Simulation summary

MnFe6Co in P4/mmm was studied in MEAM (force field) (remark: without LO-TO splitting), where its highest zone-center phonon equals 285 cm⁻¹.
Within MACE-MPA-0 (machine-learned potential), Ru2PtNiSi4 in Pm (remark: without LO-TO splitting) is found to have a highest zone-center phonon of 404 cm⁻¹.